Calculated properties

CaBi2Se4 (1 0 0) surface (Pnma)
functional: r²SCAN
E_surf: 0.2 J/m^2

SrMg2O3 (P-3m1)
functional: r²SCAN
ΔHf: -2.8 eV per atom

Rb2TiTeO6 (R3)
functional: r²SCAN
theoretical density: 4.62 g/cm^3
formation energy ΔEcp relative to the most competing phases: 9 meV atom⁻¹
cohesive energy (E_coh): 4.62 eV per atom

Mg2Ge3O8 (P63mc), temperature: 300
functional: r²SCAN
maximum directional lattice thermal conductivity at 300 K from the Boltzmann transport equation with r2SCAN: 15.51 W m⁻¹ K⁻¹
average lattice thermal conductivity κL at 300 K without isotope scattering (Boltzmann transport equation, r2SCAN): 13.79 W m⁻¹ K⁻¹
r2SCAN BTE 4ph share of heat-carrying phonon scattering at T = 300 K: 2.1 %
thermal-conductivity-weighted median phonon mean free path at 300 K from r2SCAN BTE calculations: 61.5 nm
κL along a at 300 K (BTE, r2SCAN): 15.51 W m⁻¹ K⁻¹
b-axis κl at T = 300 K obtained by solving the BTE with the r²SCAN functional: 15.51 W m⁻¹ K⁻¹

HfTi2N4 (Pnma)
functional: Meep, on r²SCAN with the gap of HSE06
wire-grid extinction ratio (ER) at λ = 193 nm: 31.4 dB
transmission of the wire grid at 193 nm: 25 %

ScInS3 (R3c)
functional: r²SCAN
calculated minimum direct band gap: 2.21 eV

MgZnTeSe (R3m), temperature: 300
functional: Boltzmann equation in PET-MAD, on a structure that the potential relaxed and DFT didn't
wave-like tunneling fraction of κL at 300 K from the Boltzmann transport equation with a machine learning potential: 0.89 %
four-phonon scattering fraction for heat-carrying phonons at 300 K (BTE, MLIP): 16.2 %
phonon mean-free-path at a normalised accumulated thermal conductivity of 0.5 at 300 K (Peierls–Boltzmann equation, ML interatomic potential): 65.4 nm
MLIP lattice thermal conductivity in the a direction at 300 K from the phonon BTE: 7.94 W m⁻¹ K⁻¹
b-axis lattice thermal conductivity at 300 K (machine-learned interatomic potential, phonon BTE): 7.94 W m⁻¹ K⁻¹
c-axis κ_lat at 300 K from Boltzmann transport with a machine-learned force field: 8.12 W m⁻¹ K⁻¹

Y5Zn2 (C2/c)
functional: r²SCAN
remark: the magnetic order is undecided
net spin moment: 0.1 μB/atom

Sr2Au6Ge3 (30-31) surface (P-62m)
functional: r²SCAN
E_surf: 0.8 J/m^2

rhombohedral strontium uranate, temperature: 300, mass of: U, mass: 87.6
functional: Boltzmann equation in r²SCAN, with U's mass set to 87.6
orientation-averaged phonon thermal conductivity at 300 K from the Boltzmann transport equation using r²SCAN and a modified mass for one element: 9.38 W m⁻¹ K⁻¹
maximum directional κL at 300 K from the r2SCAN phonon Boltzmann transport equation with one element's mass modified: 10.69 W m⁻¹ K⁻¹
κ_lat along the lowest-conductivity axis (T = 300 K, BTE, r²SCAN, mass of one atomic species changed): 8.73 W m⁻¹ K⁻¹
r2SCAN-BTE phonon thermal conductivity anisotropy factor (highest/lowest direction) at 300 K after changing the atomic mass of one element: 1.23
r2SCAN BTE isotope-pure κph at T = 300 K, averaged over directions, with one element assigned a different mass: 9.41 W m⁻¹ K⁻¹
mean relative phonon linewidth at 300 K (BTE, r2SCAN, one element's mass changed): 1.83 %

Mg2NiZn3 (R-3m)
functional: r²SCAN
atomic volume: 15 A^3/atom

SnSb3 (R-3m), element: Sn
functional: r²SCAN+rVV10, calibrated
¹¹⁹Sn Mössbauer isomer shift: 2.61 mm/s

HfTe4Cl6 (P-1)
functional: the Bethe-Salpeter equation for an X-ray absorption spectrum (on r²SCAN's bands)
remark: at one of Cl's 3 sites
σ_abs at the first Cl K-edge XAS peak (BSE): 0.12 Mb

Sc4GeTe4 (P41)
functional: r²SCAN+rVV10
atomic volume: 27 A^3/atom

Sn2MoO6 (P21/c), temperature: 300
functional: r²SCAN
r2SCAN BTE 4ph share of heat-carrying phonon scattering at T = 300 K: 2.9 %
thermal-conductivity-weighted median phonon mean free path at 300 K from r2SCAN BTE calculations: 60.1 nm

YSc4S6 (Cmcm)
functional: r²SCAN
theoretical density: 3.61 g/cm^3
formation energy ΔEcp relative to the most competing phases: 22 meV atom⁻¹
cohesive energy (E_coh): 5.66 eV per atom
DOS at the Fermi level: 0.33 per eV per atom

Ho5ZnSe4 (I4/m)
functional: r²SCAN
r2SCAN λ⟨ω²⟩ with spin-orbit correction where applied: 66 meV²
α²F-weighted log-average phonon energy from r2SCAN, including any correction for SOC: 12.7 meV

MnCrF5 (C2/c)
functional: r²SCAN+U
theoretical density: 3.75 g/cm^3
formation energy ΔEcp relative to the most competing phases: 23 meV atom⁻¹
observed: MnCrF5 (orthorhombic): density = 3.73 g/cm³ (X-ray density)

CuGa3P2Se2 (P-4m2)
functional: an optimally tuned hybrid (PBE-based, with a spin-orbit correction)
calculated smallest vertical gap minus fundamental gap at the optimally tuned hybrid level: 0.00 eV

orthorhombic MgGeN2 (Pna21)
functional: PBEsol
shear modulus: 84 GPa
Young's modulus: 213 GPa

CdBeS2 (I-42d)
functional: HSE06, on the structure from r²SCAN
ion-clamped dielectric constant from the HSE06 hybrid functional: 5.19

Sb2AsS2 (C2/m)
functional: phonons at Γ and the response to a field (r²SCAN+rVV10)
static dielectric constant εs (AMSET input): 87.0
effective polar phonon energy: 21 meV

Y2Ir2O7 (Fd-3m), (110) surface
functional: r²SCAN
E_surf: 1.8 J/m^2

Zr3Mn4Ge4 (Immm)
functional: r²SCAN
atomic volume: 17 A^3/atom

Mg3Cu4Al2 (1 1 0) surface (C2/m)
functional: r²SCAN
work function φ: 4.2 eV

Li3TmS3 (R-3)
functional: HSE06
largest eigenvalue of the κl tensor at 300 K (HSE06 + BTE): 3.89 W m⁻¹ K⁻¹

AgInSeS (I212121)
functional: r²SCAN+rVV10
theoretical density: 5.37 g/cm^3
formation energy ΔEcp relative to the most competing phases: 5 meV atom⁻¹
cohesive energy (E_coh): 3.41 eV per atom

TbAu2TlAs2 (P63/mmc)
functional: r²SCAN
theoretical density: 10.36 g/cm^3
formation energy ΔEcp relative to the most competing phases: 68 meV atom⁻¹
DOS at the Fermi level: 0.23 per eV per atom

NbNi8 (I4/mmm)
functional: r²SCAN+rVV10
theoretical density: 9.39 g/cm^3
formation energy ΔEcp relative to the most competing phases: 29 meV atom⁻¹
cohesive energy (E_coh): 5.21 eV per atom
DOS at the Fermi level: 1.08 per eV per atom

YCuTe2 (P3m1), temperature: 600, bands: hse06, carriers: electrons, doping: 19
functional: AMSET without the carriers' screening of phonons (r²SCAN's bands fitted to HSE06's, with spin-orbit coupling)
AMSET thermopower at n = 10¹⁹ cm⁻³ and T = 600 K: -478 uV/K
peak n-type thermoelectric power factor S²σ at 600 K from AMSET: 44.9 μW/(cm K²)
maximum n-type power factor along the best axis at 600 K (AMSET): 66.7 μW/(cm K²)
n-type power factor anisotropy at 600 K (AMSET, best-axis peak over worst-axis value at the same doping): 30.2
ZT at optimal n-type doping (T = 600 K, assumed κL): 1.19

CaMgF4 (P21/c)
functional: a learned potential, harmonic, on a structure that the potential relaxed and DFT didn't
MLIP-predicted lowest ω_opt(Γ) (< 0 if imaginary): 70 cm⁻¹
highest Γ-point phonon frequency without LO-TO splitting (machine-learning potential): 513 cm⁻¹
lowest cell-doubling zone-boundary phonon frequency (MLIP, imaginary modes shown as negative): 18 cm⁻¹
most negative phonon frequency (MLIP, 0 if no imaginary modes): 0 cm⁻¹
highest phonon frequency from a machine-learned interatomic potential: 594 cm⁻¹
mean phonon frequency ⟨ω⟩ (MLIP): 295 cm⁻¹

Sn5Te6 (C2/m), temperature: 300
functional: r²SCAN
remark: without scattering by electrons; metallic, and in good metals electrons carry most of the heat; the lattice part leaves out scattering by electrons, so may be too high
maximum directional lattice thermal conductivity at 300 K from the Boltzmann transport equation with r2SCAN: 1.43 W m⁻¹ K⁻¹
average lattice thermal conductivity κL at 300 K without isotope scattering (Boltzmann transport equation, r2SCAN): 1.13 W m⁻¹ K⁻¹
κL along a at 300 K (BTE, r2SCAN): 1.20 W m⁻¹ K⁻¹
b-axis κl at T = 300 K obtained by solving the BTE with the r²SCAN functional: 1.02 W m⁻¹ K⁻¹
κL,c(300 K) from DFT (r2SCAN) + phonon BTE: 1.31 W m⁻¹ K⁻¹